With MACE-MPA-0 (machine-learned potential), we obtain for HfZrO4 (space group P21) (+3% biaxial strain in the (010) plane, other dimensions held) an energy relative to the unstrained cell of 25.13 meV/atom and a mean in-plane stress, positive in tension of 7.266 GPa.